Calculated properties

Compound  Space group  Case  Method  Remark  Result
wurtzite-structure AlN containing 16.7 at.% calcium and 16.7 at.% zirconium relative to total cations  -  no applied stress, one SQS realization with cell contents Al32Ca8Zr8N48  r2SCAN  -  longitudinal sound speed along c at open circuit 8.15 km/s
HfCl4 adsorbed on bare W(110)  -  coverage 0.88 per nm², intact  rev-vdW-DF2  the same calculation in r2SCAN+rVV10 missed its lab check  adsorption energy (negative if bound) -2.78 eV
zinc-blende GaP  F-43m  Si on Ga's site next to interstitial H, in its lowest form at each charge  HSE06  the pair may not be bound; not checked against measurements  transition level above valence band (+2/0) 0.61 eV; pressure coefficient of the transition level's height above the valence band (+2/0) -37 meV/GPa; pressure coefficient of the transition level's depth below the conduction band (+2/0) 17 meV/GPa
4H-SiC  P63mc, #186  Pd_C center, 2b site, 4 Si neighbours, mean distance 1.88 Å, μ_i = μ_i(elemental phase)  r²SCAN with HSE06 band edges  not converged with the cell's size; not checked against measurements  formation energy with Fermi level in mid gap 4.73 eV; most stable charge with Fermi level in mid gap 2 e
B-doped wurtzite AlN with B on 4.17% of cation sites  -  (0001)-oriented film at -2% biaxial strain, single Al46B2N48 special quasirandom structure  HSE06 on r²SCAN+rVV10 geometries  this method missed its lab check  computed band gap (counting any defect levels) 6.02 eV
HF/β-Si3N4(10-10) (2.3 molecules nm⁻² adsorbed on the clean surface)  -  cell area 1.32 nm²  HSE06//r²SCAN+rVV10  a rebuilt layer, which a real surface needn't reach  highest occupied level of the slab's upper half (relative to vacuum) -6.39 eV; lowest unoccupied level of the slab's upper half (relative to vacuum) -2.46 eV
amorphous SiO2 with 4.1 OH/nm²  -  trimethylindium adsorbed on a full inhibitor layer of (dimethylamino)trimethylsilane (bound by SiMe3(NMe2) + H* → SiC3H9* + C2H7N; 2.8 per nm²), less one molecule per cell,, 1.45 nm² supercell, gas pressure 10 Pa  transition-state theory on r²SCAN+rVV10  not checked against measurements; one patch of a glass that a learned potential made; the slab has a lower form; with estimated vibrations  log10 of the equilibrium fractional coverage by the intact molecule, ignoring reactions (250 °C) -8.2
elementary step CH3NCHO* + O* → CH3NCO* + OH* on Cu(111)  -  -  RPBE//rev-vdW-DF2  not checked against measurements  reaction energy (each species adsorbed separately) 0.34 eV